DFT results

crystal & space group & functional & conduction-band effective mass [m₀] \\
\hline
copper aluminum telluride CuAl$_{5}$Te$_{8}$ & C2 & r²SCAN+rVV10 & 0.29 \\